Computed values

compound & method & C-H separation at the saddle point for the dissociating bond [Å] & H–O distance in the transition state, forming bond [Å] & imaginary frequency of the transition state (magnitude, rigid slab) [cm^-1] & transition-state net Bader charge of the adsorbate [e] & ZPE correction to Ea,fwd [eV] \\
\hline
c-[CH(O)CHCHCHCH]* + O* → c-[CCH(O)CHCHCH]* + OH* on Ru(10-15) & rev-vdW-DF2 & 1.38 & 1.32 & 1441 & -1.65 & -0.18 \\